DFT results

Cd2SbVAs4 in Pmm2 was studied in r2SCAN meta-GGA, where its formation energy per atom equals -0.04 eV/atom. TaWS₄ in P6̄m2 was studied in SevenNet-0 (machine-learned potential) (remark: doubtful: it includes the strain energy of another functional's geometry), where its formation energy per atom equals -0.92 eV/atom. Mg₃SeTe₂ in Immm was studied in DFT (PBEsol), where its formation energy per atom equals -0.95 eV/atom. SnGeTe₂ in P4mm was studied in rVV10, where its formation energy per atom equals 0.02 eV/atom. Hf₂ZrTiO₈ in P1 was studied in SevenNet-0 (machine-learned potential), where its formation energy per atom equals -3.39 eV/atom. Tm2Hf2Mn4Si7 in I4/mmm was studied in DFT (PBE), where its formation energy per atom equals -0.62 eV/atom. Within WC, magnesium tantalate (MgTa₂O₆) in P4₂/mnm (remark: doubtful: it includes the strain energy of another functional's geometry) is found to have a formation energy per atom of -2.92 eV/atom. ScGaN₂ in P4/mmm was studied in DFT (PBEsol), where its formation energy per atom equals -1.04 eV/atom.